First-principles data

Compound & Symmetry & Theory & Atomic volume [Å³ per atom] \\
\hline
Zr10Ga4Sn3 & P31m & r²SCAN & 21 \\
W2NiRu & I4/mmm & r²SCAN & 14 \\